{"formula": "SBr⁻ formation by electron attachment to gas-phase SFBr with loss of a neutral fluorine atom", "xc": "ωB97M-V//ωB97X-D3(BJ)", "remark": "not checked against measurements", "thermochemical threshold at 0 K [eV]": 0.99}
{"formula": "rutile SnO2", "sg": "P42/mnm", "case": "Mo on Sn's site, charge +2, no free-carrier scattering, 1e20 defects/cm³, 300 K, relaxation-time approximation", "xc": "r2SCAN + T-matrix and Boltzmann transport", "remark": "this method missed its lab check on dopants that give free carriers; the defect's scattering is probably a little low; the change in the bonds probably reaches beyond the atoms calculated", "cut-off frequency below which phonon modes account for 50% of the lattice heat conduction [THz]": 2.7, "MFP at the 50% point of the phonon thermal conductivity accumulation function [nm]": 67}
{"formula": "wurtzite-structure AlN containing 33.3 at.% zinc and 16.7 at.% tantalum relative to total cations", "case": "zero stress, one Al24Zn16Ta8N48 special quasirandom structure (SQS)", "xc": "LDA", "remark": "functionals disagree widely", "static dielectric tensor component ε_11 = ε_22 at constant strain (3 ∥ c)": 10.91, "static dielectric constant parallel to c at constant strain, ε_∥^S": 18.82}
{"formula": "non-crystalline In–Ga–Zn oxide with [In]:[Ga]:[Zn] = 10:1:1", "case": "O atom (neighbours Zn at 1.98 Å (which has 4 O), In at 2.17 Å (5 O), In at 2.19 Å (5 O), In at 2.47 Å (6 O); 2.48 Å from the defect) at interstitial H (charge 0; as H on metal; nearest metals Zn at 1.7 Å, In at 2.2 Å, In at 2.8 Å, In at 3.0 Å and Ga at 3.2 Å)", "xc": "HSE06 on r2SCAN geometries", "remark": "a learned potential made the glass; the structure isn't a minimum in HSE06; this form is never the stable one in HSE06", "¹⁷O isotropic hyperfine coupling constant [MHz]": -24.8, "smallest-magnitude principal value of the ¹⁷O hyperfine tensor [MHz]": -4.8, "¹⁷O HFC tensor principal value of intermediate magnitude [MHz]": -4.9, "principal ¹⁷O HFCC (largest in magnitude) [MHz]": -64.5}
{"formula": "hydrogenated amorphous carbon (a-C:H, 36 at.% H, C96H54 cell)", "case": "one NO molecule", "xc": "transition-state theory on PBE0-D3(BJ) on r2SCAN+rVV10 geometries", "remark": "not checked against measurements; the glass is a bond-switching model; the search can miss sites where the gas takes an electron or reacts; uncertain by an order of magnitude or more; a real film may be far more permeable; in some cells a lower path may be missing, or the barrier is only a lower bound for its path, or the gas reacts beyond the saddle", "dilute-gas permeability at 200 °C (log10 of the value in mol/(m s Pa), median of 5 cells)": -30.8, "dilute-gas permeability at 400 °C (log10 of the value in mol/(m s Pa), median of 5 cells)": -26.2}
{"formula": "wurtzite-structure AlN containing 12.5 at.% beryllium and 12.5 at.% zirconium relative to total cations", "case": "zero stress, one Al36Be6Zr6N48 special quasirandom structure (SQS)", "xc": "PBEsol", "remark": "the same calculation in HSE06 missed its lab check", "calculated band gap (counting any defect levels) [eV]": 2.22}
{"formula": "monoclinic HfZrO4", "sg": "Pc, No. 7", "case": "nitrogen substitutional on oxygen, polar orthorhombic phase, Hf and Zr in alternate (001) planes, charge +3, on the O site with 2 Zr at 2.04 to 2.16 Å and 1 Hf at 2.13 Å, atom: O with 1 N at 1.45 Å, 2 Hf at 2.13 to 2.22 Å and 1 Zr at 2.58 Å, 1.4 Å from the defect", "xc": "PBEsol ΔSCF on r2SCAN geometries", "remark": "such values missed their lab check", "ΔE_B(O 1s) relative to the same site in the perfect lattice [eV]": 2.85, "O 1s XPS chemical shift vs. the mean of all oxygen sites in the defect-free crystal [eV]": 2.62}
{"formula": "gas-phase dissociative electron attachment e⁻ + Zn(CH2tBu)Cl → Zn(CH2tBu)⁻ + Cl", "xc": "ωB97M-V//ωB97X-D3(BJ)", "remark": "not checked against measurements", "thermochemical threshold at 0 K [eV]": 3.85}